DFT results

## C2H10N2O5 (P21212), +1.6% biaxial strain in the (100) plane
rVV10 results
hole eff. mass (directional harmonic avg.): 4.409 m0
E_strain: 0.717 meV/atom
average of the two in-plane principal stresses (tension taken as positive): 0.877 GPa